{"compound": "PbHg₁₀Ge₄Te₂₀", "space_group": "I-4, #82", "system": "(1 0 0) surface", "method": "DFT (r2SCAN)", "E_surf [J m⁻²]": 0.24}